We ran r2SCAN on N at the Σ7 (321) symmetric tilt boundary with a [-111] tilt axis in bcc tungsten (interstitial occupancy, solute areal density of 1.06×10¹⁴ cm⁻²) and found that its nearest-neighbor N-W distance (shortest) is 2.03 Å, its Bader charge q_B of the N impurity is -1.53 e and its normal expansion relative to the clean grain boundary is 0.04 Å.